First-principles data

gaseous IrCp(NH3), name: ammine(cyclopentadienyl)iridium by ωB97M-V//ωB97X-D3(BJ) -> Ir 5d character of the excess-electron orbital in the rearranged anion 88 %, Ir 6s character of the excess-electron orbital in the rearranged anion 6 %, RMS radius of the excess-electron orbital in the rearranged anion 1.4 Å